First-principles data

spinel Mg<sub>2</sub>SiO<sub>4</sub> by DFT (PBEsol) → density 3.547 g/cm³, mean distance to the nearest neighbour 1.785 Å, lattice constant a 8.077 Å, mean distance from the Si site to its 4 nearest neighbours 1.673 Å; vs experiment: density = 3.55 g/cm³ (ringwoodite (γ, spinel)), a = 8.085 Å (spinel)
CSi3 (space group P3m1) by DFT (PBE) → density 2.694 g/cm³, mean distance to the nearest neighbour 2.033 Å, lattice constant a 3.405 Å, lattice constant c 5.910 Å, mean distance from the C site to its 4 nearest neighbours 2.010 Å
tetragonal LaNbO<sub>4</sub>, (001)-plane biaxial strain: +3%, cell clamped out of plane by DFT (PBEsol) (remark: doubtful) → energy relative to the unstrained cell 21.86 meV/atom
Ge<sub>2</sub>Sb<sub>2</sub>S<sub>2</sub>Te<sub>3</sub> (space group Cm) by DFT (PBE) → theoretical band gap 0.31 eV
SnTe, sheet by optB86b-vdW (remark: doubtful) → hole mass (harmonic mean over directions) 0.057 m_e
ordered Ba<sub>0.5</sub>Sr<sub>0.5</sub>TiO<sub>3</sub> (space group Pm), uniaxial [100] strain of -1.5% by LDA+U → mean electron mass 0.72 m_e
InAl2P3 (space group P3m1), +1.2% shear strain between [0001] and [1-100] by GW (G₀W₀@LDA) → theoretical smallest direct gap 2.301 eV
MoTi3V2N6 (space group Pmm2) by WC (remark: doubtful: it includes the strain energy of another functional's geometry) → energy of formation -1.36 eV/atom
PtH<sub>4</sub> (space group I4<sub>1</sub>md), (001)-plane biaxial strain: +2%, cell clamped out of plane by DFT (PBEsol) → lowest optical phonon at the zone centre (negative if imaginary) 113.4 cm⁻¹
CaMgFe4O8 (space group Pmn21) by r2SCAN meta-GGA → largest spin moment on one atom 4.080 μB
Rb<sub>2</sub>NaGdF<sub>6</sub> (space group I4/m) by PBE+U → volume 18.7 Å³/atom
delta′-Ti2N (space group I41/amd) by SCAN → density of states within about 0.2 eV of the Fermi level 0.402 states/eV per atom